Computed values

Calculations on monoclinic Au₂Ca₃Sr (C2/m) with r2SCAN meta-GGA yield a nearest-neighbour spacing d(Au–Au) of 2.93 Å, a Ca–Au nearest-neighbor distance of 2.99 Å and a Sr–Au nearest-neighbor distance of 3.28 Å. Calculations on C11H13N2O5PZn (P21) with r2SCAN+rVV10 yield a N–H nearest-neighbor distance of 1.01 Å, a H–C nearest-neighbor distance of 1.08 Å, a C–O nearest-neighbor distance of 1.24 Å, a N–C nearest-neighbor distance of 1.37 Å, a nearest-neighbour spacing d(C–C) of 1.38 Å and a H–P nearest-neighbor distance of 1.40 Å. With r2SCAN meta-GGA, we obtain for tetragonal Au₃Sm₁₀As₈O₁₀ (I4/m) a Sm–O nearest-neighbor distance of 2.28 Å, a nearest-neighbour spacing d(As–As) of 2.54 Å and an Au–As nearest-neighbor distance of 2.55 Å. With r2SCAN meta-GGA, we obtain for trigonal AcTlTeO₆ (P3̄1c) a Te–O nearest-neighbor distance of 1.94 Å, a Tl–O nearest-neighbor distance of 2.26 Å and an Ac–O nearest-neighbor distance of 2.54 Å. With r2SCAN meta-GGA, we obtain for orthorhombic Pd₅BaAs₂ (Immm) a Pd–As nearest-neighbor distance of 2.40 Å and a Ba–As nearest-neighbor distance of 3.35 Å. Calculations on orthorhombic NiPt₂Ge (Fmmm) with r2SCAN meta-GGA yield a Ni–Ge nearest-neighbor distance of 2.38 Å and a Pt–Ge nearest-neighbor distance of 2.54 Å. With r2SCAN meta-GGA, we obtain for Sc2NbNi9 (P4/mmm) a Nb–Ni nearest-neighbor distance of 2.54 Å, a nearest-neighbour spacing d(Ni–Ni) of 2.54 Å and a Sc–Ni nearest-neighbor distance of 2.57 Å. With r2SCAN meta-GGA, we obtain for monoclinic BiNb₂Ti₄ (C2) a nearest-neighbour spacing d(Nb–Nb) of 2.62 Å, a Ti–Nb nearest-neighbor distance of 2.72 Å, a nearest-neighbour spacing d(Ti–Ti) of 2.72 Å and a Ti–Bi nearest-neighbor distance of 2.83 Å. Calculations on monoclinic IrAg₂LaO₆ (P2₁/c) with r2SCAN meta-GGA yield an Ir–O nearest-neighbor distance of 1.90 Å, an Ag–O nearest-neighbor distance of 2.23 Å and a La–O nearest-neighbor distance of 2.36 Å. With r2SCAN meta-GGA, we obtain for trigonal BaSbAsO₆ (P312) an As–O nearest-neighbor distance of 1.85 Å, a Sb–O nearest-neighbor distance of 1.99 Å and a Ba–O nearest-neighbor distance of 2.70 Å. Calculations on rhombohedral Zn₉La₂Sr (R3̄m) with r2SCAN meta-GGA yield a nearest-neighbour spacing d(Zn–Zn) of 2.62 Å, a Sr–Zn nearest-neighbor distance of 3.22 Å and a La–Zn nearest-neighbor distance of 3.25 Å. Calculations on cubic Zn₂₂Zr (Fd3̄m) with r2SCAN meta-GGA yield a nearest-neighbour spacing d(Zn–Zn) of 2.47 Å and a Zr–Zn nearest-neighbor distance of 2.98 Å.